Calculations on a Mo atom (in MoO2; bonded to 2 O, and to 3 Cu of the surface) of the adsorbed product of the step MoO2Cl* → MoO2* + Cl* (earlier: MoO2Cl2 dissociates at its bond to Cl) on uncovered (111) face of copper (coverage 1.14 per nm²) with RPBE ΔSCF on r2SCAN+rVV10 geometries (remark: not checked against measurements; the product may have lower forms; about the mean of a spin-split line; less sure for a transition metal in a compound) yield a ΔBE(Mo 3d5/2) vs. Mo bonded to 2 O and 2 Cl in MoO2Cl2(g) after adding Φ of the adsorbate-free surface of -6.05 eV.
Calculations on the elementary step CH3C(O)O* + * → CH2C(O)O* + H* on Ni(111) with optB88-vdW//rev-vdW-DF2 (remark: the same calculation in rev-vdW-DF2 missed its lab check) yield an activation energy (Ea) relative to the adsorbed reactant state of 1.32 eV.
Calculations on one H2O molecule in densified vitreous SiO2 (at one cell's lowest site, centred 2.65 Å from the nearest atom of the undisturbed glass, closest contact H to O 1.98 Å, at rest) with r2SCAN+rVV10 (remark: the glass is a bond-switching model) yield a highest harmonic normal-mode frequency of the gas species with the glass network fixed of 3800 cm-1, a 2nd largest harmonic wavenumber of the guest species with the host immobilized of 3680 cm-1, an ω_harm of the guest (3rd highest mode, fixed host) of 1580 cm-1, a harmonic wavenumber ν̃ of the 4th highest guest mode in a rigid glass matrix of 650 cm-1, a harmonic wavenumber ν̃ of the 5th highest guest mode in a rigid glass matrix of 520 cm-1 and a harmonic wavenumber ν̃ of the 6th highest guest mode in a rigid glass matrix of 270 cm-1.
With LAK + Boltzmann transport with a constant mean free path, we obtain for V2AlC MAX phase (r2SCAN structure) (remark: the same calculation in r2SCAN missed its lab check; so anisotropic that a polycrystal's value can lie far from the mean) an apparent carrier concentration from the magnitude of the mean Hall coefficient at 295 K of 6.01 ×10²² cm⁻³ and a Hall mobility μH at 295 K per nanometer of mean free path of 0.899 cm2/V·s.
With harmonic transition-state theory on optB88-vdW//rev-vdW-DF2, we obtain for CH3CH(C)CH3* → CH3C(C)CH3* + H* on Al/Co-terminated CoAl(110) (remark: the same calculation in rev-vdW-DF2 missed its lab check on barriers) a log10 of the forward rate constant in s⁻¹ at 200 °C of 6.8, a log10 of the forward rate constant in s⁻¹ at 300 °C of 7.9, a log10 of the forward rate constant in s⁻¹ at 400 °C of 8.7 and a log10 of the reverse rate coefficient in s⁻¹ per surface site at 300 °C, for unit coverages of the reacting species of 5.0.
With optB88-vdW//r2SCAN+rVV10, we obtain for the reaction O-H* + Hf(NMe2)4 → O-Hf(NMe2)3* + HNMe2 (Hf(NMe2)4 = tetrakis(dimethylamido)hafnium) on (-111) facet of monoclinic HfO2 bearing 2.3 terminal and 2.3 bridging hydroxyl (OH) groups per square nanometer (1.31 nm² cell) (remark: r2SCAN+rVV10 missed its lab check on barriers) an activation barrier from the adsorbed state of 0.30 eV and an apparent activation energy relative to the separated reactants of -2.49 eV.
With r2SCAN + transition-state theory with r2SCAN vibrations, we obtain for Ru2Al3 (I4/mmm, no. 139) (0.2 at.% excess Ru) (remark: this method missed its lab check on diffusion in compounds; a lower path may exist; uses lower magnetic states in which it wasn't relaxed) an activation energy for net-transport (non-tracer) diffusion of Al along the c axis at 300 °C of 3.72 eV, a log10 of the mass-transport (non-tracer) diffusion coefficient of Al along the c axis in cm²/s at 100 °C of -51.1, a log10 of the mass-transport (non-tracer) diffusion coefficient of Al along the c axis in cm²/s at 300 °C of -33.6, a log10 of the mass-transport (non-tracer) diffusion coefficient of Al along the c axis in cm²/s at 400 °C of -28.7, a D0 of Al for net transport (not tracer), ∥ c of 0.1 cm²/s and an activation volume of the non-tracer, net-transport diffusivity of Al in the [001] direction of 1.01 atomic volumes.
Calculations on an O atom (bonded to 1 In, 2 Ga and 1 Zn at 1.91 to 2.23 Å) in low-density amorphous structure of InGaZnO4 at 5.53 grams per cubic centimetre (defect-free, quenched sample 6) with HSE06 on r2SCAN geometries (remark: such values missed their lab check; a learned potential made the glass) yield a ¹⁷O quadrupole coupling C_Q (eQV_zz/h) of 2.67 MHz.
Calculations on the gas-phase ion-pair formation e⁻ + ZnEt(nPr) → Zn(nPr)⁺ + C2H5⁻ + e⁻ with CCSD(T)//ωB97X-D3(BJ) (remark: not checked against measurements) yield a thermochemical threshold at 0 K of 9.97 eV.
Calculations on the IrO2Cl⁻ + Cl dissociation channel of electron attachment to an isolated IrO2Cl2 molecule with r2SCAN-D4//ωB97X-D3(BJ) (remark: not checked against measurements) yield a thermochemical threshold at 0 K of -0.85 eV.
With DFT-r2SCAN, we obtain for an In atom (bonded to 6 O; 2.89 Å from the defect) at interstitial H (charge -1; as a hydroxyl; nearest metals Zn at 2.5 Å, Ga at 2.9 Å, In at 2.9 Å, Ga at 2.9 Å and In at 3.0 Å) in amorphous In-Ga-Zn oxide (In:Ga:Zn = 3:1:2) (remark: not checked against measurements; a learned potential made the glass; it may ionize in a larger cell; metals trap two of the electrons, and in HSE06 such forms are almost never as stable as charge +1; without the cell's charged background, about 0.2 eV higher per unit of positive charge; with the core hole its sign may differ) a ΔEB(In 1s, initial state) with respect to the pristine-film In average of -0.22 eV and a change in the atom's initial-state In 1s binding energy on introducing the defect of 0.09 eV.
With DFT-r2SCAN, we obtain for H interstitial in amorphous In-Ga-Zn-O (In:Ga:Zn = 2:3:1) (charge -1, with H bonded to Ga at 1.67 Å, In at 1.88 Å, and 2.36 Å from the nearest O) (remark: a learned potential made the glass; this method's wavenumbers just missed their lab check) a highest harmonic vibrational frequency of H of 1670 cm-1 and a Bader charge on H of -0.46 e.